Formula; System; Functional; Remark; Thermodynamic charge transition level ε(+2/+1) referenced to the Si0.25Ge0.75 valence band maximum [eV]; Thermodynamic charge transition level ε(+2/0) referenced to the Si0.25Ge0.75 valence band maximum [eV]; Thermodynamic charge transition level ε(+1/0) referenced to the Si0.25Ge0.75 valence band maximum [eV]
a Ge dangling bond (backed by two Ge and one Si) with B in place of the Ge near the interface of SiO2 on relaxed Si0.25Ge0.75(001); 0.5 Å into the Si0.25Ge0.75 from interface 2; HSE06; "one site in one model; one charge is only metastable; this method missed its lab check"; -0.30; -1.50; -2.70